Simulation summary

crystal; symmetry; functional; bulk modulus [GPa]; lab value
CoNiCu2 intermetallic; P-6m2; PBEsol; 197; -
PbHgSSe; P3m1; PET-MAD-S 1.6 (machine-learned potential); 43; -
PdPt3Si4 (palladium platinum silicide); Pm; r2SCAN; 183; -
Ca2BiSbO6; R-3; MACE-MPA-0+D3(BJ) (machine-learned potential); 127; -
Cs4CrSe2S2; C2; PET-OMat-S (machine-learned potential); 12; -
HfTa4Nb5 intermetallic; P4/mmm; PET-OMat-S (machine-learned potential); 158; -
Zr6C3N2; C2/m; PBEsol; 209; -
wurtzite GaAs; P6_3mc; PET-MAD-S 1.6 (machine-learned potential); 63; GaAs (phase not stated): bulk modulus 75.5 GPa (298 K, cubic, from single-crystal elastic constants)
ZrFe2Zn20 intermetallic; Fd-3m; PBEsol; 117; -
Ba4ZrTa2RuO12; R-3m; MACE-MPA-0 (machine-learned potential); 119; -
TiCrIrZn intermetallic; F-43m; PBEsol; 195; -
Ba2CP2Br2; C2/m; r2SCAN; 27; -